## Cu2Mn3Se4 in P-43m
DFT (r2SCAN) results
E_form: -0.6 eV/atom

## Na12Co4O25C8Cl3 in #2
r2SCAN+U results
E_form: -1.8 eV/atom

## Al3BC3 in #194
DFT (r2SCAN) results
E_form: -0.2 eV/atom

## RuBiLaO5 in #62
r2SCAN+rVV10 results
E_form: -2.0 eV/atom

## PdFe2S4 in #65
r2SCAN+rVV10 results
E_form: -0.4 eV/atom

## NaAgCuAuS2 in P2/c
hybrid DFT (HSE06) results
E_form: -0.5 eV/atom

## AlMn2O2F3 in #4
r2SCAN+U results
E_form: -2.9 eV/atom

## GaBa2Se3 in #11
DFT (r2SCAN) results
E_form: -1.8 eV/atom